When an inhibitor layer of aniline (bound by aniline + OH* → C6H6N* + H2O) on (3 OH + 1 H2O) per 4 top Ga atoms on GaN(0001) (1.05 nm² supercell, coverage of 1.0 molecules/nm²) is calculated with r²SCAN+rVV10 (remark: sensitive to the site; some protons have moved; the slab has a lower form; this layer may not form), the mean d_N-Ga at the adsorbate-surface interface is 2.07 angstrom, the Bader charge of the largest adsorbed moiety of a molecule, averaged over the molecules is 0.14 e and the supercell dipole moment change from the uninhibited surface, positive when the positive end points to the vacuum is 0.13 e Å.